DFT results

- Ga₃NSb₂ (space group Imm2, No. 44): MACE-MPA-0 (machine-learned potential) cell volume per atom 22.6 A^3/atom